Computed values

formula & space group & system & theory & average DOS within approximately ±0.4 eV of the Fermi level [states/eV per atom] \\
\hline
trigonal Ga$_6$Zr$_{10}$C & P-31m & neutral B interstitial defect, cell size N$_{atoms}$ = 34 & DFT (PBEsol) & 0.760 \\